Computed values

bare Mo(110), ordered monolayer of the phosphonic acid C11H25O3P (R-PO(OH)2 → RPO3H* + ½ H2, R = undecyl), 4.09 molecules per nm², 2 per cell / optB88-vdW on rev-vdW-DF2 geometries (remark: not checked against measurements) / reaction energy per molecule (from the uncoated surface and the gas, negative if favourable): -4.03 eV
gaseous AlH2(NHMe), name: dihydrido(methylamido)aluminium / r2SCAN-D4//ωB97X-D3(BJ) (remark: not checked against measurements; the ion is at best metastable) / adiabatic electron affinity: 0.04 eV / anion vertical detachment energy: 0.63 eV
gaseous Y(NH2)2⁻, anion of: diamidoyttrium / ωB97M-V//ωB97X-D3(BJ) / ground-state spin multiplicity: 1
electron-induced dipolar dissociation of gaseous InF2Cl into Cl⁻ and InF2⁺ / ωB97M-V//ωB97X-D3(BJ) (remark: not checked against measurements) / thermochemical threshold energy at 0 K: 9.02 eV
amorphous Si3N4 with 4.3 NH2 and 4.3 NH per nm², reaction [C2H3O2]* + MoO2Br2 → Br* + [C2H3O2]MoO2Br at a full inhibitor layer of acetic acid (bound by AcOH + NH2* → C2H3O2* + NH3; 4.3 per nm²), 1.16 nm² cell, gas at 10 Pa / transition-state theory on optB88-vdW//r2SCAN+rVV10 (remark: not checked against measurements; from a constrained structure, not a true saddle; its edge-sharing tetrahedra may be unusually reactive; one patch of a glass that a learned potential made; the slab has a lower form; with estimated vibrations) / log10 of the rate constant of the reaction from the adsorbed state in s⁻¹ (400 °C): -5.1
monolayer WS2 with an adsorbed Ir_5 cluster, most stable three-dimensional or standing geometry / r2SCAN+rVV10 / shortest Ir-Ir distance within the cluster: 2.40 Å / shortest distance to a surface S atom: 2.17 Å / net Bader charge on the cluster: 0.27 e / net Hirshfeld spin moment on the cluster: 2.7 μB / adhesion energy against the free cluster frozen in this shape (positive if bound): 5.23 eV
P-doped amorphous SiO2 (PSG) with eight Si atoms for every P atom (simulation cell Si32P4O74), one Ne atom, lowest-energy site in one cell, centered 2.96 Å from the nearest atom of the pristine glass, shortest contact Ne–O 2.97 Å / rev-vdW-DF2 on r2SCAN+rVV10 geometries (remark: not checked against measurements; the glass is a bond-switching model) / solution energy (from the free gas, negative if bound): -0.08 eV
the gas-phase reaction SbH2F → SbH + HF / PBE0-D3(BJ) (remark: not checked against measurements; the products need a change of spin) / activation enthalpy at 298 K (one step): 217.9 kJ/mol / activation entropy at 298 K and 1 bar (one step): 8 J/(mol K)
the reaction BC* → B* + C* on Al/Sc-terminated Al3Sc(111) / harmonic transition-state theory on RPBE//rev-vdW-DF2 / log10 of the forward rate constant in s⁻¹ (200 °C): 1.2 / log10 of the forward rate constant in s⁻¹ (300 °C): 3.2 / log10 of the forward rate constant in s⁻¹ (400 °C): 4.7
methylated amorphous SiO2 with 2.8 × 10¹⁴ Si-CH3/cm² and 1.4 × 10¹⁴ OH/cm² (SiOCH model), reaction O-H* + Mo(NMe2)4 → O-Mo(NMe2)3* + HNMe2 (Mo(NMe2)4 = tetrakis(dimethylamido)molybdenum), lateral cell area 1.45 nm², under 10 Pa of gas / transition-state theory on HSE06-D3(BJ)//r2SCAN+rVV10 (remark: r2SCAN+rVV10 missed its lab check on sticking probabilities; its electronic state is in doubt; one patch of a glass that a learned potential made; the slab may have a lower form) / log10 of the reverse rate constant in s⁻¹ (250 °C): 11.8
O-precovered Ru(0001) (0.25 ML, hcp sites, 2×2), surface Ru atom (bonded to H and 9 Ru, and to As of the adsorbate; 1.1 Å below the adsorbate-free surface's top heavy atom) beside reacted AsH3 (split into As (on Ru) and 3 × H (on Ru)), adsorbed at a surface density of 0.99 × 10¹⁴ per cm² / PBEsol ΔSCF on r2SCAN+rVV10 geometries (remark: its lab check passed, but had no case like this; other products may be lower) / core-level Ru 3d5/2 binding energy (from the Fermi level, calibrated to one measured line): 279.62 eV / core-level Ru 3d5/2 binding-energy shift (relative to the substrate's own line): -0.37 eV
amorphous InGaZnO_x (In/Ga/Zn molar ratio 5/1/6), Ga atom (neighbours O at 1.86, 1.86 and 1.87 Å; H at 1.59 Å; nearest metal In at 3.06 Å; 1.59 Å from the defect) at an O vacancy holding one H (charge -1; as H on metal; the missing O was bonded to 1 In, 1 Ga and 1 Zn; nearest metals Ga at 1.6 Å, In at 2.2 Å, Zn at 2.9 Å, In at 3.3 Å and In at 3.5 Å) / r2SCAN ΔSCF (remark: not checked against measurements; a learned potential made the glass; it may ionize in a larger cell; metals trap two of the electrons, and in HSE06 such forms are almost never as stable as charge +1; without the cell's charged background, about 0.2 eV higher per unit of positive charge) / core-level Ga 2p binding-energy shift (relative to its element's mean in the defect-free film): 0.07 eV
low-density non-crystalline InGaZnO4 (mass density 4.75 g/cm³), O atom (bonded to 2 Ga and 1 Zn; 3.70 Å from the defect) at an O vacancy holding one H (charge +1; as H on metal; the missing O was bonded to 3 In; nearest metals In at 1.9 Å, In at 2.1 Å, In at 2.1 Å, Zn at 3.2 Å and Zn at 3.4 Å) / HSE06 on r2SCAN geometries (remark: such values missed their lab check; a learned potential made the glass) / quadrupole coupling C_Q of ¹⁷O: 5.18 MHz
Pca2_1 Hf0.5Zr0.5O2 (001) slab in vacuum (6 cation layers), polar along c, Hf and Zr ordered in alternate layers, positive face with 2 adsorbed H2O minus 1 H⁺, negative face with 2 adsorbed H2O plus 1 H⁺, all per 26 Å² / one-shot HSE06 on r2SCAN+rVV10 orbitals and geometries (remark: not checked against measurements; sensitive to the arrangement of H; the k-mesh can miss a band edge) / ionisation energy (polarization's positive face): 6.76 eV / ionisation energy (polarization's negative face): 6.22 eV / electron affinity (polarization's positive face): 1.01 eV / electron affinity (polarization's negative face): 0.47 eV / calculated band gap (counting any surface states): 5.8 eV
bare Ir(111), reaction TiCl3* → TiCl2* + Cl* (further dissociation; following TiCl4 → TiCl3* + Cl*; the grafted Ti is bonded to three Ir of the surface), 1.02 nm² cell / r2SCAN+rVV10 / Bader charge of the reacting Ir atom at the transition state: -0.32 e / Bader charge of the reacting Ti atom at the transition state: 1.74 e / Bader charge of the reacting Cl atom at the transition state: -0.46 e
amorphous Al2O3 with 7.2 OH/nm², reaction [C2H5O]* + HfCl4 → Cl* + [C2H5O]HfCl3 at a full inhibitor layer of ethanol (bound by EtOH + OH* → C2H5O* + H2O; 5.4 per nm²), less one molecule per cell,, lateral cell area 1.11 nm², under 10 Pa of gas / transition-state theory on ωB97M-V//r2SCAN+rVV10 (remark: not checked against measurements; from a constrained structure, not a true saddle; one patch of a glass that a learned potential made; the products lie above the transition state; the slab has a lower form; with estimated vibrations) / log10 of the rate constant of the reaction from the adsorbed state in s⁻¹ (250 °C): 2.5
amorphous In-Ga-Zn oxide (In:Ga:Zn = 1:1:2), Zn atom (bonded to 5 O at 2.01 to 2.40 Å), defect-free, quenched sample 2 / HSE06 on r2SCAN geometries (remark: such values missed their lab check; a learned potential made the glass) / quadrupole coupling C_Q of ⁶⁷Zn: 7.1 MHz
solid Ru(C14H20Si2) (C14H20Si2 has SMILES C[Si](C)(c1ccc[cH-]1)[Si](C)(C)[c-]1cccc1), molecular crystal, P21/c symmetry, primitive-cell Z = 4, hypothetical structure with the Os analogue as template / PBE0-D4//rev-vdW-DF2 (remark: the same calculation in rev-vdW-DF2 missed its lab check on differences between like compounds) / static sublimation energy (no vibrations): 104.1 kJ/mol / sublimation enthalpy at 298 K (estimated as the static energy minus 2RT): 99.1 kJ/mol / D4 dispersion part of the static sublimation energy: 114.5 kJ/mol
5-layer stack of MoS2 in AbA BcB CaC AcA CbC stacking, sites labeled bottom to top, uppercase for anions and lowercase for cations / optB86b-vdW (remark: not checked against measurements) / valence band maximum relative to the vacuum above: -5.577 eV / conduction band minimum relative to the vacuum above: -4.612 eV
the gas-phase dissociative ionization e⁻ + IrCp(C4H6) → IrCp + 1,3-C4H6⁺ + 2 e⁻, ligand: butadiene / ωB97M-V//ωB97X-D3(BJ) (remark: not checked against measurements) / thermochemical threshold energy at 0 K: 13.40 eV
clean W(110), C atom (bonded to H and 2 C, and to 2 W of the surface; C-C 1.49 to 1.50 Å, C-surface W 2.23 to 2.48 Å; one of 2 alike) of intact adsorbed RuCp2, adsorbed at a surface density of 0.88 × 10¹⁴ per cm² / r2SCAN ΔSCF on r2SCAN+rVV10 geometries (remark: its lab check passed, but had no case like this; partly dissociated, with a bond stretched by over 18%) / core-level C 1s binding energy (from the Fermi level, calibrated to one measured line): 284.26 eV
gas-phase negative ion formation via e⁻ + FeBr(CO) → Fe(CO)⁻ + Br / ωB97M-V//ωB97X-D3(BJ) (remark: not checked against measurements; spin-contaminated) / thermochemical threshold energy at 0 K: 3.39 eV
In-Zn-O in the amorphous phase (In:Zn at. ratio 5:1), O atom (neighbours In at 2.10 Å (which has 5 O), In at 2.25 Å (4 O), In at 2.41 Å (6 O), In at 2.42 Å (6 O); 2.83 Å from the defect) at an O vacancy (charge +1; the missing O was bonded to 3 In; nearest metals In at 2.1 Å, In at 2.5 Å, In at 2.6 Å, In at 3.1 Å and In at 3.3 Å) / HSE06 on r2SCAN geometries (remark: a learned potential made the glass; it may ionize in a larger cell; this form is never the stable one in HSE06) / net s spin on the atom (in its PAW sphere): 0.010 electrons / net p spin on the atom (in its PAW sphere): 0.079 electrons
Mo at the Σ11 (113)[1-10] symmetric tilt grain boundary of fcc Cu, 1 solute atom per 0.85 nm² / GGA-PBEsol (remark: only its sign in r2SCAN was checked against measurements) / Rice-Wang change in the work of separation per solute atom (negative if embrittling) (solute left where the cleavage finds it): 1.16 eV
NiAl (Pm-3m), in uniaxial strain normal to (111), lateral lattice held / GGA-PBEsol (remark: not checked against measurements; in r2SCAN an instability sets in before the peak) / ideal strength in uniaxial strain (first peak of the true stress): 27.7 GPa / engineering tensile strain at the peak stress: 27 %
4H-SiC(0001), with one H on each top Si atom, after adsorbing 8.1 H per nm², surface unit cell of 0.98 nm² / r2SCAN+rVV10 (remark: a rebuilt layer, which a real surface needn't reach; on the hexagonally stacked one of this polytype's two terraces; this method missed its lab check on level shifts) / highest occupied level of the slab's upper half (relative to vacuum): -6.04 eV / lowest unoccupied level of the slab's upper half (relative to vacuum): -2.91 eV
amorphous InGaZnO_x (In/Ga/Zn molar ratio 1/3/2), Ga atom (with a share of the trapped electrons; neighbours O at 1.80, 1.86 and 1.96 Å; nearest metal Ga at 2.47 Å; 1.45 Å from the defect) at an O vacancy (charge 0; the missing O was bonded to 3 Ga; nearest metals Ga at 1.4 Å, Ga at 1.7 Å, Ga at 2.1 Å, Ga at 3.5 Å and Ga at 3.5 Å) / LAK ΔSCF on r2SCAN geometries (remark: not checked against measurements; a learned potential made the glass) / core-level Ga 2p binding-energy shift (relative to its element's mean in the defect-free film): -0.63 eV
gaseous YO(OH), name: hydroxooxoyttrium / r2SCAN-D4//ωB97X-D3(BJ) (remark: not checked against measurements) / vertical ionization energy: 8.52 eV / adiabatic ionization energy: 8.00 eV / vertical electron affinity: 0.93 eV / adiabatic electron affinity: 1.02 eV / anion vertical detachment energy: 1.06 eV
reaction Rh(CH2CHCHCH2)* + O* → Rh(CH2CHCHCH)* + OH* on the Rh(111) surface / harmonic transition-state theory on RPBE//rev-vdW-DF2 / log10 of the forward rate constant in s⁻¹ (200 °C, per site at unit coverages): -0.2 / log10 of the forward rate constant in s⁻¹ (300 °C, per site at unit coverages): 2.1 / log10 of the forward rate constant in s⁻¹ (400 °C, per site at unit coverages): 3.8 / log10 of the backward rate constant in s⁻¹ (300 °C, per site at unit coverages): 5.6
gas-phase dissociative ionization e⁻ + CH2=NH → H2CN⁺ (rearranged) + H + 2 e⁻, parent molecule: methanimine / r2SCAN-D4//ωB97X-D3(BJ) / thermochemical threshold energy at 0 K: 11.17 eV
half-way point of a 1/3[1-100] shear on the (0001) plane of a random hcp Ti0.5Zr0.5 alloy, neglecting segregation / PBEsol on r2SCAN geometries (remark: not checked against measurements) / generalized stacking fault energy: 223 mJ/m²
electron-impact fragmentation of RuH2F gas into a rearranged RuH2⁺ cation and the atomic anion F⁻ / ωB97M-V//ωB97X-D3(BJ) (remark: not checked against measurements; a species has a lower, rearranged form) / thermochemical threshold energy at 0 K: 8.18 eV